La2ZrS5 (Pnma, #62) was studied in r2SCAN meta-GGA, where its constant-volume specific heat capacity at 298 K equals 0.347 J/(g K).
Within r2SCAN meta-GGA, PbSe2O5 (lead diselenite) (P2_1/c, #14) is found to have a constant-volume specific heat capacity at 298 K of 0.355 J/(g K).
Within r2SCAN meta-GGA, Gd2Pd2O5 (P4_2/m, #84) is found to have a constant-volume specific heat capacity at 298 K of 0.297 J/(g K).
BaTe2F10 (C2/c) was studied in r2SCAN+rVV10, where its constant-volume specific heat capacity at 298 K equals 0.475 J/(g K).